DFT results

| Compound | Space group | Case | Method | Remark | Result |
|---|---|---|---|---|---|
| Σ5 (210)[001] symmetric tilt grain boundary in bcc Ta | - | - | r²SCAN | not checked against measurements; the cut leaves faces that lie above the crystal's plain ones; may depend on the cell's size | work of separation (W_sep) 4.50 J m-2 |
| polar orthorhombic (Pca21) Hf0.5Zr0.5O2 with Cd on 3.12% of the cation sites and compensating vacancies on 1.56% of the O sites | - | stress-free, one quasi-random Zr16Hf15CdO63 cell, uniform polarization reversal with oxygen crossing the cation planes, through Pbcm | PBEsol | not checked against measurements | ferroelectric switching barrier 150.8 meV per formula unit; ΔE(reversed − initial), same dopant site occupancy 0.7 meV per formula unit; spontaneous polarization Ps (half the switched charge along c) 65.2 μC cm⁻² |
| InGaZnO4 | P2/m, monoclinic | Li–N complex (LiZn–NO), Ga and Zn ordered in rows, charge -1, spin 1/2, on the O site with 2 Ga and 2 Zn at a mean 2.03 Å, about Cs symmetry, nucleus: O with 1 Ga at 2.00 Å and 3 In at 2.19 to 2.21 Å, 2.79 Å from the atom with the most spin, mean of 2 alike | r2SCAN on HSE06 geometries | - | e²qQ/h for ¹⁷O -0.99 MHz; spin-up minus spin-down electron count in the atom's Voronoi cell 0.024 electrons |
| HNEt2 adsorbed on Si(100)-(2×1), with one OH and one H on each dimer, and every OH on the same side of the row | - | coverage 0.85 per nm², intact | RPBE-D3//r2SCAN+rVV10 | not checked against measurements | binding energy to the surface (negative if bound) -0.86 eV |
| single gas-phase pair of neutral Kr and Sn atoms | - | lowest electronic state found, relative to the separate atoms | scalar-relativistic CCSD(T) | not checked against measurements | interaction energy at a separation of 0.9 Å 344.6 eV; interaction energy at a separation of 1 Å 219.9 eV; interaction energy at a separation of 1.1 Å 145.4 eV; interaction energy at a separation of 1.2 Å 98.82 eV; interaction energy at a separation of 1.3 Å 68.30 eV; interaction energy at a separation of 1.4 Å 47.58 eV |
| decomposition of SiHOH* into SiOH* and H* over the Mo/Si-terminated (110) facet of MoSi2 in its tetragonal phase | - | - | RPBE//rev-vdW-DF2 | - | energy barrier for the surface reaction from the adsorbed initial state 0.64 eV |
| pristine RuAl (110) facet | - | C atom (bonded to 3 C and Ru; one of 3 alike) of intact adsorbed (2,4-dimethylpentadienyl)(ethylcyclopentadienyl)ruthenium, coverage 1.00 per nm² | RPBE ΔSCF on r2SCAN+rVV10 geometries | not checked against measurements; partly dissociated, with a bond stretched by over 18% | core-level C 1s binding-energy shift (relative to C bonded to 3 C and Ru in gaseous Ru(EtCp)(dmpd), 1.43, 1.43, 1.50 and 2.15 Å from its heavy neighbours, after adding the adsorbate-free surface's work function) -1.14 eV |
| gaseous TaO(OH)2⁺ | - | singlet, cation of: dihydroxooxotantalum | ωB97X-D3(BJ) | - | smallest tantalum–oxygen internuclear separation (central atom to ligand) 1.685 Å; longest center-to-ligand Ta–O distance 1.843 Å; narrowest O–Ta–O angle 108 degrees; largest oxygen–tantalum–oxygen bond angle 109 degrees |
| bare W(110) surface | - | reaction HfCl4 → HfCl3* + Cl* at a full inhibitor layer of methanesulfonic acid (bound by MeSO3H → CH3SO3* + ½ H2; 6.1 per nm²), 1.48 nm² cell, gas at 10 Pa | transition-state theory on r2SCAN+rVV10 | not checked against measurements; a product has no bond to the surface, and might desorb; an inhibitor lifts off the surface, over an unknown barrier; from a constrained structure, not a true saddle; includes a rearrangement of the surface; the inhibitors move aside, over an unknown barrier; the product can fall back, so it assumes a further step that takes 1 s; with estimated vibrations | base-10 logarithm of the per-site net rate in s⁻¹ at 150 °C, assuming no competing reactions -0.5; base-10 logarithm of the per-site net rate in s⁻¹ at 250 °C, assuming no competing reactions -3.1; base-10 logarithm of the per-site net rate in s⁻¹ at 350 °C, assuming no competing reactions -4.8 |
| Al(C2H5)(CH3)* → Al(CH3)* + C2H5* on Al-terminated Al3Ti(110) | - | - | RPBE//rev-vdW-DF2 | this method puts whole depositions too far uphill | energy of reaction with all species adsorbed separately -0.07 eV |
| the aqueous cleavage of the Si-Sn bond of SiH3-SnH3 (a cluster model of SiGeSn) by F⁻ | - | 3 further explicit waters, etchant at 1 mol/L, associative path | DLPNO-CCSD(T)/CBS//B3LYP-D4 plus ωB97M-V/SMD solvation | this method missed its lab check | free energy of the product complex with respect to the isolated reactants at 25 °C -8.6 kJ/mol |
| amorphous In-Ga-Zn oxide (In:Ga:Zn = 3:1:2) | - | O atom (neighbours In at 2.08 Å (which has 4 O), In at 2.17 Å (5 O), In at 2.33 Å (6 O), In at 2.35 Å (5 O); 2.71 Å from the defect) at an O vacancy holding one H (charge +1; as H on metal; the missing O was bonded to 3 In and 1 Ga; nearest metals In at 2.0 Å, In at 2.2 Å, In at 2.3 Å, Ga at 2.8 Å and Zn at 3.2 Å) | HSE06 ΔSCF on r2SCAN geometries | not checked against measurements; a learned potential made the glass; without the cell's charged background, about 0.2 eV higher per unit of positive charge | O 1s XPS binding energy shift vs. the mean over O atoms in the defect-free film -0.01 eV |